First-principles data

r2SCAN with HSE06 band edges gives an O vacancy (V$_{\mathrm{O}}$) in Sr$_{2}$Ca(BO$_{3}$)$_{2}$ (R$\bar{3}$m, #166) (growth conditions giving the lowest defect formation energy) (remark: further charges may be stable; The perfect crystal gains by a distortion that a defect or a carrier set off in another calculation, so it is probably unstable at 0 K, and these numbers are for the undistorted form) a ΔH$_{f}$ (E$_{F}$ = E$_{VBM}$ + E$_{g}$/2) of 1.16 eV.
r2SCAN+rVV10 with HSE06 band edges gives Li on Mg's site in MgHgSn2As4 (I-4) (in the growth that favours it most) a ΔH$_{f}$ (E$_{F}$ = E$_{VBM}$ + E$_{g}$/2) of 0.59 eV.